A surface Al atom (bonded to 3 O, and to N of the adsorbate; 0.4 Å above the adsorbate-free surface's top heavy atom) beside reacted trisilylamine (split into H8NSi3 (on Al and O) and H (on Al)) on bare α-Al2O3(0001) (coverage 0.73 per nm²) was studied in r²SCAN on r²SCAN+rVV10 geometries (remark: other products may be lower), where its Bader charge of Al (ground state) equals 2.47 e and its Bader charge of Al (with the core hole, counting its charge) equals 2.90 e.